Calculated properties

r2SCAN+U predicts that hausmannite (trimanganese tetroxide) (remark: the highest polar mode's) has a TO(Γ) frequency of 598 1/cm.

HSE06 predicts that mercury thiochromite (HgCr2S4) [Fd-3m] (remark: the highest polar mode's) has a TO(Γ) frequency of 368 1/cm.

r2SCANh gives LiYF4 [I41/a] (remark: the highest polar mode's) a TO(Γ) frequency of 451 1/cm.

HSE06 predicts that Ba2CuTeO6 [C2/m] (remark: the highest polar mode's) has a TO(Γ) frequency of 731 1/cm.

r2SCAN+D3 gives Ca(OH)2 [P-3m1] (remark: the highest polar mode's) a TO(Γ) frequency of 3805 1/cm.

r2SCAN+D4 gives ZnWO4 [P2/c] (remark: the highest polar mode's) a TO(Γ) frequency of 864 1/cm.

LDA predicts that B1 sodium bromide has a TO(Γ) frequency of 153 1/cm. In the lab, it shows a zone-centre TO phonon of 134 cm⁻¹ (infrared reflectivity oscillator fit).

MS2 predicts that c-elemental silicon has a TO(Γ) frequency of 536 1/cm and a Γ-point LO phonon wavenumber of 536 1/cm. Experimentally, it has a zone-centre TO phonon of 518 cm⁻¹ (300 K) and a zone-centre LO phonon of 15.53 THz (degenerate LO and TO at zone centre).